## TcLiO3 [#161], double counting: following, kelvin: 600
PBEsol+DMFT at 600 K, paramagnetic results
mass renormalisation factor within DMFT: 1.8
γ_DMFT per f.u.: 13.3 mJ/(mol K²)
largest long-lived local moment along one axis in paramagnetic DMFT: 0.8 μ_B
largest instantaneous local magnetic moment along one axis from DMFT: 1.92 μ_B

## Co2CsO4 [#82], double counting: fixed, kelvin: 600
PBEsol+DMFT at 600 K with a fixed double counting, paramagnetic results
mass renormalisation factor within DMFT: 2.9
γ_DMFT per f.u.: 70.3 mJ/(mol K²)
largest long-lived local moment along one axis in paramagnetic DMFT: 1.8 μ_B
largest instantaneous local magnetic moment along one axis from DMFT: 2.32 μ_B